Computed values

IrRu2MnV2 in I4/mmm
functional: DFT-PBEsol
remark: not the ground state; doubtful: the cell and its end members may not have kept one structure
mixing energy relative to V2MnRu3 and V2MnIr3 in the P4/mmm structure: -16.91 meV/atom

RuIr2MnV2 in I4mm
functional: AM05
remark: doubtful: it includes the strain energy of another functional's geometry
mixing energy relative to V2MnRu3 and V2MnIr3 in the P4/mmm structure: -4.468 meV/atom